| crystal | space group | system | functional | remark | result |
|---|---|---|---|---|---|
| F interstitial in amorphous Ga-Zn-O (Ga:Zn = 1:1) | - | q = -1, μ3-fluoride, Zn–F = 2.01, 2.03, 2.43 Å | r²SCAN | a learned potential made the glass | highest harmonic wavenumber of the defect's atoms, with the host held 375 cm-1; Bader charge of that F -0.80 e |
| monoclinic HfO2 | P21/c | Sc on Hf's site next to Sc on Hf's site, in its lowest form at each charge | r²SCAN | the pair may not be bound; not checked against measurements | relaxation volume (charge -2, Fermi level at the valence band top) 2.8 Å³; relaxation volume (charge -2, Fermi level at the conduction band bottom) 1.1 Å³; slope of the formation energy with tensile biaxial strain in the (001) plane (charge -2, Fermi level at the valence band top) -71 meV/%; slope of the formation energy with tensile strain under uniaxial stress along [100] (charge -2, Fermi level at the valence band top) -91 meV/% |
| non-crystalline In–Ga–Zn oxide with [In]:[Ga]:[Zn] = 1:1:4 | - | O atom (bonded to 1 Ga and 3 Zn at 1.85 to 2.19 Å), no defects, quench #5 | LAK on r²SCAN geometries | such values missed their lab check; a learned potential made the glass | quadrupole coupling C_Q of ¹⁷O -2.90 MHz |
| GaN | P6₃mc, #186 | N interstitial at the a+c mixed threading dislocation core, 1/3⟨11-23⟩ dislocation on (11̄00), line parallel to [0001], energetically preferred core among those found, defect–defect distance along the line 10.4 Å | HSE06 on r²SCAN geometries | not checked against measurements | most stable charge state (at the core, Fermi level at mid-gap) 3 e |
| 4H-SiC | - | substitutional oxygen impurity at the carbon site next to a substitutional magnesium impurity at the silicon site, 4H polytype, charge -1, spin 1/2, on the hexagonal site of C and the quasi-cubic site of Si, about Cs symmetry, nucleus: Si with 3 C at 1.84 Å, with the most spin | PBEsol on HSE06 geometries | - | net spin on the atom (in its Voronoi cell) 0.292 electrons |
| O interstitial in amorphous In-Ga-O (In:Ga = 2:1) | - | charge 0, as a peroxide ion, with O bonded to Ga at 1.92 Å, In at 2.18 Å, and O bonded to In at 2.15 Å, In at 2.26 Å | r²SCAN | a learned potential made the glass | O-O bond length 1.474 Å; highest harmonic wavenumber of the defect's atoms, with the host held 894 cm-1; mean Bader charge of that O -0.71 e |
| Hf₀.₅Zr₀.₅O₂ (polar orthorhombic Pca2₁) doped with Er on 6.25% of the cation sublattice and charge-balanced by vacancies on 1.56% of O sites | - | (111) layer under equibiaxial strain of -2%, one Hf₁₅Zr₁₅Er₂O₆₃ special quasi-random cell, domain-wall-free switching with interchange of spacer and polar sublayers | LDA | not checked against measurements | switching barrier 40.0 meV per formula unit; energy of the reversed state relative to the start, with the dopants left in place 19.9 meV per formula unit; spontaneous polarization (half the charge switched along c) 55.3 μC/cm² |
| amorphous In-Zn mixed oxide with a molar In-to-Zn ratio of 1:2 | - | O atom (neighbours Zn at 2.02 Å (which has 4 O), Zn at 2.06 Å (4 O), Zn at 2.08 Å (4 O), In at 2.13 Å (5 O); 2.32 Å from the defect) at an O vacancy (charge +2; the missing O was bonded to 3 In and 2 Zn; nearest metals Zn at 2.2 Å, In at 2.4 Å, In at 2.4 Å, Zn at 2.4 Å and In at 2.6 Å) | LAK with a full core hole on r²SCAN geometries | such values missed their lab check; a learned potential made the glass | shift of the onset of the O K-edge absorption (relative to the same atom without the defect) 0.32 eV; shift of the centroid of the O K-edge absorption (relative to the same atom without the defect) -0.26 eV |
| Pt(CH₂CHCH₂)₂* dissociation to Pt(CH₂CHCH₂)(CH₂CCH₂)* + H* at the (111) surface of platinum | - | - | r²SCAN+rVV10//rev-vdW-DF2 | this method puts whole depositions too far uphill | reaction energy (each species adsorbed separately) -0.10 eV |
| Ti_Si at the Σ9 (221)[11̄0] STGB in fluorite-type CoSi₂ | - | with 2.36 solute atoms per square nanometre | LAK + Landauer transport | the same calculation in r2SCAN missed its lab check on pure metals' clean boundaries; the solute changed the boundary's structure; may not be converged | specific resistance added to the clean boundary's 0.62 fΩ m²; specific resistance 2.67 fΩ m²; mean electron reflection probability 68.3 %; Landauer conductance per area 0.2555 ×10¹⁵ S/m² |
| gas-phase ion-pair formation e⁻ + As(NMe2)3 → As(NMe2)2⁻ + NMe2⁺ (rearranged) + e⁻ | - | - | ωB97M-V//ωB97X-D3(BJ) | not checked against measurements | thermochemical threshold energy at 0 K 7.33 eV |
| hydroxylated (010) surface of β-Ga₂O₃ with terminal and bridging OH densities of 5.8 and 5.8 nm⁻², respectively | - | reaction O-In(NMe2)2* + H2O → O-In(NMe2)(OH)* + HNMe2 (co-reactant's ligand exchange; following O-H* + In(NMe2)3 → O-In(NMe2)2* + HNMe2; the grafted In is bonded to one O and two OH of the surface), 1.37 nm² supercell | ωB97M-V//r²SCAN+rVV10 | not checked against measurements; other bonds change too | reaction energy (from the separated reactants to the separated products) 0.06 eV; desorption energy of the gaseous product 1.23 eV |
| protolytic elimination of H₂ from SiHCl₂OH + H₂O to form SiCl₂(OH)₂ in the gas phase | - | - | transition-state theory with Eckart tunneling on CCSD(T)//ωB97X-D3(BJ) | the same calculation in ωB97M-V missed its lab check on rates | log10 of the rate constant in cm³ molecule⁻¹ s⁻¹ (100 °C, high-pressure limit) -33.5; log10 of the rate constant in cm³ molecule⁻¹ s⁻¹ (200 °C, high-pressure limit) -29.5; log10 of the rate constant in cm³ molecule⁻¹ s⁻¹ (300 °C, high-pressure limit) -26.8; log10 of the rate constant in cm³ molecule⁻¹ s⁻¹ (400 °C, high-pressure limit) -24.9 |
| ZrO₂ (polar orthorhombic Pca2₁) doped with In on 6.25% of the cation sublattice and charge-balanced by vacancies on 1.56% of O sites | - | (001) film with εxx = εyy = 0% in the film plane, one Zr₃₀In₂O₆₃ SQS supercell, homogeneous reversal via space group Pbcm, O atoms traversing the cation planes | r²SCAN+rVV10 | - | volume per cation site (at the transition state) 33.44 Å³; theoretical band gap (at the transition state) 3.82 eV |
| α-cristobalite SiO₂(101) terminated by 4.9 non-geminal single silanol groups per nm² | - | reaction O-Sb(NMe2)2* + H2O → O-Sb(NMe2)(OH)* + HNMe2 (co-reactant's ligand exchange; following O-H* + Sb(NMe2)3 → O-Sb(NMe2)2* + HNMe2; the grafted Sb is bonded to one O of the surface), 1.63 nm² supercell | ωB97M-V//r²SCAN+rVV10 | r2SCAN+rVV10 missed its lab check on barriers; a higher saddle may lie on the way; other bonds change too; the saddle covers only a later part of the step; the saddle covers only part of the step | reverse barrier (from the adsorbed products) 0.48 eV |
| tetragonal SrTiO₃ | - | substitutional chromium impurity at the titanium site, q = -1, S = 3/2, approximately C1 symmetry | PBEsol on HSE06 geometries | some of the distortion may be the host's own; its structure isn't quite that of the measured centre | net spin on all the Cr atoms 2.49 electrons; net spin on all the O atoms 0.21 electrons; net spin on all the Sr atoms 0.02 electrons; net spin on all the Ti atoms 0.28 electrons |
| β-Si₃N₄(0001) slab covered with 6.0 F/nm² and 6.0 NH/nm² | - | etch step H(g) → H (on the site's own Si), with the surface's N-Si parted (the first reaction of H• near the Si-N back bond (to *NH) of (*N)2(*NH)SiF), cell area 1.50 nm² | HSE06-D3(BJ)//r²SCAN+rVV10 with a ωB97M-V cluster correction | not checked against measurements | adsorption energy before reaction (negative if bound) 0.00 eV; reaction energy (from the separated reactants to the product) 1.36 eV |
| amorphous In-Ga mixed oxide with a molar In-to-Ga ratio of 3:1 | - | In atom (bonded to 5 O; 3.56 Å from the defect) at interstitial H (charge +1; as a hydroxyl; nearest metals In at 2.4 Å, In at 2.6 Å, In at 2.6 Å, In at 2.8 Å and In at 2.9 Å) | r²SCAN | not checked against measurements; a learned potential made the glass; without the cell's charged background, about 0.2 eV higher per unit of positive charge; with the core hole its sign may differ | initial-state In 1s binding-energy shift (relative to its element's mean in the defect-free film) 0.27 eV; initial-state In 1s binding-energy shift (relative to the same atom without the defect) 0.10 eV |
| uncovered (110) face of tantalum | - | O atom (in C5H12AlO; bonded to C and Al, and to 2 Ta of the surface) of reacted AlMe2(OiPr) (split into C5H12AlO (on Ta) and H (on Ta)), surface coverage 0.81 nm⁻² | PBEsol ΔSCF on r²SCAN+rVV10 geometries | not checked against measurements; other products may be lower | core-level O 1s binding-energy shift (relative to O bonded to C and Al in gaseous AlMe2(OiPr), after adding the adsorbate-free surface's work function) 0.31 eV |
| RuAl/Hf₀.₅Zr₀.₅O₂/RuAl capacitor (polar Pca2_1 (001) film, (110) electrodes, short-circuited) | - | 8 cation planes thick, ordered alloy, CsCl-type RuAl strained to fit the film, abrupt single-domain model, polarization counted from cubic fluorite, with 1/2 F added for each outermost cation at its top interface, polarized toward the top interface, planes counted from the interface that the polarization points away from | r²SCAN+rVV10 | not checked against measurements | density of states at the Fermi level in cation plane 1 0.059 per eV per cation; density of states at the Fermi level in cation plane 2 0.0031 per eV per cation; density of states at the Fermi level in cation plane 3 0.00022 per eV per cation; density of states at the Fermi level in cation plane 4 1.5e-05 per eV per cation; density of states at the Fermi level in cation plane 5 2.1e-05 per eV per cation; density of states at the Fermi level in cation plane 6 0.00029 per eV per cation |
| Co substituting for Si at the coincidence interface of B20 CoSi(001) with Ti(0001) | - | one antisite atom per 1.15 nm², matched at 6:15 surface cells, rotated by 0°, Ti strained by 3.4% and -0.5% | RPBE | the same calculation in r2SCAN missed its lab check; an idealized interface, with no sites tried inside the Ti; the partner has distorted; a lower structure may exist; the interface was relaxed in a higher electronic state; the conductor would break within itself first | Rice-Wang change in the work of separation per antisite atom (negative if embrittling) (antisite atom on the Ti fracture surface) 0.59 eV |
| non-crystalline In–Ga–Zn oxide with [In]:[Ga]:[Zn] = 5:1:3 | - | O atom (bonded to 3 In and 1 Zn; 3.32 Å from the defect) at an O vacancy (charge 0; the missing O was bonded to 2 In and 2 Zn; nearest metals Zn at 1.5 Å, In at 1.9 Å, In at 2.0 Å, Zn at 2.9 Å and Zn at 3.5 Å) | LAK on r²SCAN geometries | such values missed their lab check; a learned potential made the glass; the structure isn't a minimum in HSE06 | quadrupole coupling C_Q of ¹⁷O -1.23 MHz |
| amorphous In-Ga mixed oxide with a molar In-to-Ga ratio of 1:1 | - | In atom (bonded to 5 O and 1 H; to 6 O without the defect; 1.97 Å from the defect) at an O vacancy holding one H (charge -1; as H on metal; the missing O was bonded to 4 In; nearest metals In at 2.0 Å, In at 2.1 Å, In at 2.3 Å, In at 2.4 Å and In at 3.8 Å) | r²SCAN | not checked against measurements; a learned potential made the glass; it may ionize in a larger cell; metals trap two of the electrons, and in HSE06 such forms are almost never as stable as charge +1; without the cell's charged background, about 0.2 eV higher per unit of positive charge; with the core hole its sign may differ | initial-state In 1s binding-energy shift (relative to its element's mean in the defect-free film) 0.02 eV; initial-state In 1s binding-energy shift (relative to the same atom without the defect) 0.33 eV |
| clean rutile GeO₂(110) slab | - | ordered monolayer of the phosphonic acid C6H7O3P (R-PO(OH)2 → RPO3H* + H*, R = phenyl, H* on a surface anion) | r²SCAN+rVV10 on rev-vdW-DF2 geometries | not checked against measurements; sensitive to the slab's thickness; a small difference, which magnifies errors; at one density or more, not every molecule is bonded to the surface; at one density or more, protons moved, so the layer isn't quite the equation's product; at one density or more, a proton has passed between the heads, so the equation gives their average form | reaction energy per added molecule (on going from 3.74 to 4.20 per nm², negative if favourable) -0.8 eV |
| GaP | F4̄3m, #216 | Ni_Ga at the P core of the 30° Shockley partial dislocation, Burgers vector 1/6⟨112⟩, line along ⟨110⟩, glide plane (111), core structure: glide set, with its core atoms paired along the line, one defect per 15.4 Å of line | r²SCAN | - | distance from Ni to its nearest atom (at the core, charge -1) 2.22 Å; Löwdin charge of Ni (at the core, charge -1) 0.60 e; distance of its best site from the core's centre (charge -1) 1.8 Å; excess Voronoi volume of its best site in the clean core (charge -1) 9.5 % |
| a-InGaZnO₄ (6.9 OH/nm²) | - | C atom (in C6H15O3Ti; bonded to 3 H and C; one of 4 alike) of the adsorbed product of the step O-Ti(OiPr)3* + H2O → O-Ti(OH)(OiPr)2* + iPrOH (earlier: Ti(OiPr)4 binds at O-H and loses OiPr as iPrOH), surface coverage 0.86 nm⁻² | HSE06 ΔSCF on r²SCAN+rVV10 geometries | its lab check passed, but had no case like this; one small patch, and a learned potential made the glass; the surface is metastable, as it has a lower form; the product may have lower forms | core-level C 1s binding energy (from the vacuum level of the adsorbate-free surface, calibrated to one measured line) 289.86 eV |
| the aqueous oxidation of the Si-C bond of Si(OSiH3)(OH)2-CH3 (a cluster model of a low-k organosilicate) by H2O2 with F⁻ | - | 3 further explicit waters, etchant at 1 mol/L, its parts already together, multistep oxidation | ωB97M-V/SMD//B3LYP-D4 | this method missed its lab check; the change with temperature is unreliable | Gibbs energy barrier at 80 °C (largest rise from the reactants or any minimum reached first) 169.0 kJ/mol; log10 of the Eyring rate per bond in s⁻¹ (80 °C, 1 mol/L of preassociated etchant) -12.1 |
| theta-Al2O3 | C2/m | Mg on Al's site, charge 0, spin 1/2, on the Al site with 6 O at a mean 1.93 Å, about C1 symmetry, nucleus: O with 2 Al at 1.83 to 1.96 Å and 1 Mg at 2.12 Å, with the most spin | PBEsol on HSE06 geometries | HSE06, which gave the structure, may spread the hole too far | isotropic ¹⁷O hyperfine coupling a -17.6 MHz; axial ¹⁷O hyperfine coupling b (A∥ = a + 2b) -64.7 MHz; quadrupole coupling eQVzz/h of ¹⁷O -6.03 MHz; net spin on the atom (in its Voronoi cell) 0.437 electrons |
| non-crystalline In–Ga–Zn oxide with [In]:[Ga]:[Zn] = 1:3:2 | - | Ga atom (with a share of the trapped electrons; neighbours O at 1.88, 1.95 and 1.98 Å; nearest metal Ga at 2.52 Å; 1.64 Å from the defect) at an O vacancy holding one H (charge -1; as H on metal; the missing O was bonded to 2 Ga and 1 Zn; nearest metals Ga at 1.5 Å, Ga at 1.6 Å, Zn at 2.0 Å, Ga at 3.5 Å and Zn at 3.5 Å) | r²SCAN | such values missed their lab check; a learned potential made the glass; metals trap two of the electrons, and in HSE06 such forms are almost never as stable as charge +1 | quadrupole coupling C_Q of ⁷¹Ga -27.3 MHz; field-gradient asymmetry η 0.64 |
| amorphous In-Ga-Zn oxide (In:Ga:Zn = 1:4:1) | - | Ga atom (bonded to 5 O at 1.88 to 1.99 Å), defect-free, quenched sample 8 | r²SCAN with semicore states | such values missed their lab check; a learned potential made the glass | quadrupole coupling C_Q of ⁷¹Ga 14.6 MHz |
| amorphous Ga-Zn oxide (Ga:Zn = 5:1) | - | Ga atom (bonded to 4 O; 2.95 Å from the defect) at interstitial H (charge +1; as a hydroxyl; nearest metals Ga at 2.3 Å, Zn at 2.3 Å, Ga at 2.7 Å, Ga at 3.0 Å and Ga at 3.6 Å) | r²SCAN | such values missed their lab check; a learned potential made the glass | quadrupole coupling C_Q of ⁷¹Ga 22.0 MHz; field-gradient asymmetry η 0.61 |
| cubic Y2O3 | Ia-3 | Zr on Y's site next to interstitial O, charge 0, spin 1/2, on the Y site with 6 O at a mean 2.28 Å, about C1 symmetry, nucleus: Y with 7 O at 2.24 to 2.48 Å, 2.3 Å from the atom with the most spin | HSE | this charge is never the stable one; the isotropic part lacks core polarization | isotropic ⁸⁹Y hyperfine coupling a 7.80 MHz; axial ⁸⁹Y hyperfine coupling b (A∥ = a + 2b) -0.68 MHz |